DFT results

r2SCAN meta-GGA gives ScYN2 (No. 129) an elastic Debye temperature of 728.5 K.

DFT (PBEsol) predicts that Na2CdSTe (No. 156) has an elastic Debye temperature of 207.5 K.

DFT (PBEsol) gives ScAgS2 (No. 156) an elastic Debye temperature of 271.4 K.

PBE0-1/3 gives GeB2ZrS3O3 (P1) an elastic Debye temperature of 329.8 K.

DFT (PBEsol) predicts that Ca2Al3 (No. 43) has an elastic Debye temperature of 411.8 K.

GFN1-xTB (tight binding) gives In2Ga3As4Sb (No. 8) an elastic Debye temperature of 219.0 K.

MACE-MPA-0 (machine-learned potential) predicts that ZrVCo (Imma) has an elastic Debye temperature of 349.7 K.

DFT (PBEsol) gives Rb2BeO2 (I4/mmm) an elastic Debye temperature of 217.2 K.

DFT (PBEsol) predicts that LiMgIrSn (No. 216) has an elastic Debye temperature of 313.0 K.

DFT (PBEsol) predicts that BiGaF6 (No. 148) has an elastic Debye temperature of 246.7 K.

r2SCAN meta-GGA gives Nb3Al5 (No. 65) an elastic Debye temperature of 503.0 K.

DFT (PBEsol) predicts that Ti2VMoN2 (No. 44) has an elastic Debye temperature of 576.0 K.

DFT (PBEsol) predicts that CaLaPdAg (No. 216) has an elastic Debye temperature of 206.8 K.

rVV10 gives Na3Ba3AsSb2 (P-62m) an elastic Debye temperature of 211.2 K.

r2SCAN meta-GGA predicts that Ni3S (No. 63) has an elastic Debye temperature of 406.3 K.

HSE06 hybrid DFT gives ScTiAuGa (No. 99) an elastic Debye temperature of 306.4 K.

DFT (PBEsol) gives ScLiZnAl (No. 216) an elastic Debye temperature of 475.9 K.

DFT (PBEsol) predicts that Ag2InBiCl6 (R3) has an elastic Debye temperature of 103.8 K.

DFT (PBEsol) gives Au2AgPd3In2 (No. 21) an elastic Debye temperature of 208.3 K.

DFT (PBEsol) predicts that Y5SbP4 (Immm) has an elastic Debye temperature of 383.0 K.

HISS gives SnPAsO6 (No. 149) an elastic Debye temperature of 548.6 K.

DFT (PBEsol) predicts that Sc4As3Se (No. 65) has an elastic Debye temperature of 421.1 K.

HSE06 hybrid DFT predicts that ZrAuAl (No. 187) has an elastic Debye temperature of 367.9 K.

DFT (PBEsol) gives Ti2TaMoSi4 (No. 25) an elastic Debye temperature of 384.1 K.